CuZn (space group No. 59) / hybrid DFT (HSE06) (remark: doubtful: it relaxed to a cell whose proportions differ from the given one's by over 8%) / formation energy: -0.08 eV per atom [observed: CuZn (Pm-3m): formation enthalpy -24.1 kJ/mol (ordered)]
C10H2CuF12O4 (space group P-1), at 4 GPa / optPBE-vdW / lowest optical phonon frequency at Γ (imaginary shown as negative): 48.81 cm-1
CaPdAg (space group No. 74) / SevenNet-0 (machine-learned potential) / formation energy: -0.52 eV per atom
Zr6CuTe2 (space group No. 189) / SG4 / average volume per atom: 20.8 Å³/atom
Ca2Ni4AgSb3 (space group No. 115) / HISS+SOC / DOS near EF (about ±0.2 eV): 0.365 states/eV per atom
Sr4Ir4Ga2SiGe (space group No. 107), +2.4% uniaxial strain along [100] / DFT (r2SCAN) / DOS near EF (about ±0.4 eV): 0.447 states/eV per atom / elastic strain energy: 6.085 meV per atom / stress along the uniaxial loading direction (positive for tension): 3.451 GPa
Ru5RhAl6 (space group No. 65) / DFT (PBEsol) / average volume per atom: 13.2 Å³/atom
Co4Pt3Mn2 (space group C2/m), -2.4% biaxial strain in the (001) plane / DFT (r2SCAN) (remark: doubtful) / elastic strain energy: 3.902 meV per atom / mean in-plane stress (negative in compression): -0.870 GPa
C6H4F8N2O6 (space group P-1), +1.6% biaxial strain in the (100) plane, other dimensions held / G0W0+BSE / ground-state direct-exciton binding energy: 5.400 eV / energy of the lowest optically active exciton: 7.132 eV / real part of the complex refractive index at 589 nm with excitonic effects: 1.450
WPd6Ga (space group No. 123), -1% biaxial strain in the (100) plane / DFT (LDA) / DOS near EF (about ±0.2 eV): 0.713 states/eV per atom
CeIrAl4Sn2 (space group P4/mmm) / hybrid DFT (HSE06) / magnetic moment: 0.10 μ_B/atom
LaIr2GaSi (space group I4mm) / PET-OMat-S (machine-learned potential) / B0: 130 GPa
Cs6AgAuS2 (space group No. 187) / DFT (PBEsol) / average ε∞: 4.139 / long-wavelength index of refraction (isotropic average): 2.034
KRb2Ag3O6 (space group No. 12) / DFT (PBEsol) (remark: doubtful) / hole effective mass mh* harmonically averaged over directions: 1.586 m_0
RbAlS2 (space group No. 71) / TASK / absorption edge at α = 10 μm⁻¹: 6.633 eV / optical reflectivity at a wavelength of 589 nm: 7.545 % / 589 nm refractive index: 1.757 / 589 nm extinction coefficient: 0.000 / 193 nm refractive index: 2.289 / 193 nm extinction coefficient: 0.148
PbGe7SeTe7 (space group No. 8) / DFT (PBEsol) / average volume per atom: 26.7 Å³/atom
Sc2VAsO8 (space group No. 38), +2.25% biaxial strain in the (001) plane, other dimensions held / hybrid DFT (HSE06) (remark: doubtful: two programs disagree under PBEsol) / elastic strain energy: 8.997 meV per atom
HfTiMoPd (space group No. 99) / DFT (PBEsol) / average volume per atom: 16.4 Å³/atom
C2H8MgN2O4Te2 (space group No. 14), at 8 GPa / HSE06+BSE / ground-state direct-exciton binding energy: 0.764 eV / energy of the lowest optically active exciton: 2.525 eV
CrAgNi2 (space group No. 22) / DFT (r2SCAN) / calculated energy gap: 0.00 eV
double perovskite Ca2LaNbO6, +1% uniaxial strain along [001], other dimensions held / DFT (PBEsol) / electron band mass: 1.12 m_0
LuNiGa5 (space group No. 123) / r2SCAN+SOC / average volume per atom: 16.5 Å³/atom
Ag5PO4Te (space group No. 129) / hybrid DFT (HSE06) / average volume per atom: 16.9 Å³/atom
SiP2O6F2 (space group No. 147), +0.75% biaxial strain in the (0001) plane / HSE06+D3 / strain perpendicular to the (0001) plane: -0.876 %